First-principles data

We ran HSE06+D3(BJ) on N4I3BrCl4 (P-1) and found that its ΔE_f is -0.25 eV per atom.

When ordered Cd0.5Zn0.5Se (I-42d, no. 122) is calculated with r²SCAN+SOC, the ΔE_f is -0.80 eV per atom.

We ran DFT-PBEsol on ordered PbGe0.4Si0.6 (Imm2, no. 44) and found that its ΔE_f is 0.33 eV per atom.

We ran MS0 on Li2ZrF6 (P-31m) and found that its ΔE_f is -3.49 eV per atom.

We ran r²SCAN+D3(BJ) on La2AsSe (P4/mmm, no. 123) and found that its ΔE_f is -2.11 eV per atom.

We ran SevenNet-0 (machine-learned potential) on BaGe2O5 (C2/c) and found that its ΔE_f is -2.01 eV per atom.

When TlTeS (P1, no. 1) is calculated with hybrid DFT (HSE06), the ΔE_f is -0.18 eV per atom.

When Cu3Pd2 (C2/m, no. 12) is calculated with DFT (r2SCAN), the ΔE_f is -0.11 eV per atom.

When B3N2P (R32, no. 155) is calculated with rev-vdW-DF2, the ΔE_f is -0.67 eV per atom.

When SnNaAs (R3m, no. 160) is calculated with MACE-MPA-0 (machine-learned potential), the ΔE_f is -0.34 eV per atom.

We ran DFT (r2SCAN) on AlIn3N3As (Pm, no. 6) and found that its ΔE_f is -0.20 eV per atom.

We ran DFT (LDA) on CdPb2O2ICl (Cm, no. 8) and found that its ΔE_f is -1.31 eV per atom.

We ran SCAN on ordered Sr0.5Ca0.5Mg2PAs (Cm, no. 8) (remark: doubtful: it includes the strain energy of another functional's geometry) and found that its ΔE_f is -1.12 eV per atom.

We ran SevenNet-l3i5 (machine-learned potential) on Rb2CsTeF (P4/mmm, no. 123) and found that its ΔE_f is -1.67 eV per atom.

When LuZrTaO6 (P42nm) is calculated with DFT-PBEsol, the ΔE_f is -3.31 eV per atom.

We ran DFT (r2SCAN) on Ag3Cd2Sr (P6/mmm, no. 191) and found that its ΔE_f is -0.23 eV per atom.